First-principles data

We ran PET-OMAD-S (machine-learned potential) on Zr2AuAg in P4mm and found that its bulk modulus B is 122 GPa.
When P on the B site (P_B) in Ru7B3 in P63mc (1/12 substitution) is calculated with DFT (PBEsol), the N(E) within ~0.4 eV of EF is 0.879 states/eV per atom.
We ran PBEsol+DMFT on Gd on the Nb site (Gd_Nb) in NbS in P3m1 (1/18 substitution) and found that its highest long-lived on-site d-electron moment in the paramagnetic (PM) phase is 0.140 μ_B and its largest instantaneous d-electron local moment is 1.718 μ_B.
We ran SOGGA on CdNiC2O6 in R-3 and found that its maximum local spin moment is 1.582 μ_B.
When W3MoGeSi7 in Imm2 is calculated with DFT (PBEsol), the N(E) within ~0.4 eV of EF is 0.143 states/eV per atom.
When a neutral Ta vacancy in TaNbNi in Fmmm (36-atom cell) is calculated with PBEsol+DMFT, the highest long-lived on-site d-electron moment in the paramagnetic (PM) phase is 0.135 μ_B and the largest instantaneous d-electron local moment is 1.759 μ_B.
We ran optB88-vdW on Pb on the Si site (Pb_Si) in Heusler Co2FeSi (1/8 substitution) and found that its N(E) within ~0.4 eV of EF is 1.127 states/eV per atom, its spin polarization around the Fermi energy is -64.88 %, its cell spin magnetic moment is 41.87 μ_B and its maximum local spin moment is 2.718 μ_B.
When the CeNi2P2 (100) surface in I4/mmm (3.9 Å slab) is calculated with DFT (PBEsol), the E_vac − EF is 3.7 eV.
When the VMo2 (010) surface in P21/m (10.9 Å slab) is calculated with r2SCAN+SOC, the N(E) within ~0.2 eV of EF is 0.825 states/eV per atom.
When Ni12ZnGe3 in Im-3m is calculated with MACE-MPA-0 (machine-learned potential), the heat of formation is -0.2 eV/atom.
When a neutral Mn antisite on the Pt site (Mn_Pt) (site 1 of 4) in La2MnPt9 in P4/mmm (simulation box of 24 atoms) is calculated with DFT (r2SCAN), the N(E) within ~0.4 eV of EF is 0.515 states/eV per atom, the spin polarization around the Fermi energy is 10.73 %, the cell spin magnetic moment is 14.38 μ_B and the maximum local spin moment is 4.126 μ_B.
When Ag on the Cd site (Ag_Cd) in CdZn4SeTe4 in Cm (1/5 substitution) is calculated with hybrid DFT (HSE06), the substitution energy is 1.8 eV.
We ran hybrid DFT (HSE06) on the ordered Hf0.5Zr0.5Zn2 (100) surface in Immm (6.4 Å slab) (remark: doubtful: it includes the strain energy of another functional's geometry) and found that its surface energy per unit area is 1.7 J/m2.
We ran hybrid DFT (HSE06) on Ba2GeO2S2 in P21/m and found that its shortest interatomic contact is 1.768 Å.
When S on the Te site (S_Te) in Hf5Te4 in I4/m (1/12 substitution) is calculated with DFT (r2SCAN), the N(E) within ~0.4 eV of EF is 0.541 states/eV per atom.
We ran hybrid DFT (HSE06) on the MgScCu2 (110) surface in Fm-3m (8.9 Å slab) and found that its N(E) within ~0.2 eV of EF is 0.572 states/eV per atom.
We ran PBEsol+D3(BJ) on a neutral missing In atom (V_In) (site 1 of 4) in ordered InP0.75Sb0.25 in P1 (pure-element reservoirs, 32-atom supercell) (remark: doubtful: it includes the strain energy of another functional's geometry) and found that its energy of formation is 2.4 eV.
When a neutral missing O atom (V_O) (site 4 of 4) in SrGa4O7 in Pmn21 (simulation box of 48 atoms) is calculated with PBEsol0, the computed maximum bandgap in the neighbourhood of the Fermi energy is 4.282 eV and the computed occupied-unoccupied gap is 4.282 eV.
When a neutral missing Sr atom (V_Sr) in Cs2Sr2PAs in P4mm (simulation box of 24 atoms) is calculated with DFT (PBEsol), the computed maximum bandgap in the neighbourhood of the Fermi energy is 1.082 eV and the computed occupied-unoccupied gap is 0.000 eV.
We ran r2SCAN+D3(BJ)-ATM on the BaCuGa3 (100) surface in I4mm (4.4 Å slab) and found that its N(E) within ~0.2 eV of EF is 0.738 states/eV per atom.
We ran DFT (PBEsol) on the TiTa2WN4 (11-20) surface in P3m1 (5.8 Å slab) and found that its E_vac − EF is 4.4 eV.
When the VZrCN (11-20) surface in R-3m (4.6 Å slab) is calculated with DFT-LDA (remark: doubtful: it includes the strain energy of another functional's geometry), the surface energy per unit area is 3.1 J/m2.
We ran PBEsol+DMFT on Fe4Ni in R-3m and found that its highest long-lived on-site d-electron moment in the paramagnetic (PM) phase is 1.852 μ_B, its largest instantaneous d-electron local moment is 2.420 μ_B and its quasiparticle mass renormalization is 3.900.
We ran r2SCAN+SOC on the YAuCuSi2 (100) surface in I-4m2 (12.1 Å slab) (remark: doubtful) and found that its N(E) within ~0.2 eV of EF is 0.311 states/eV per atom.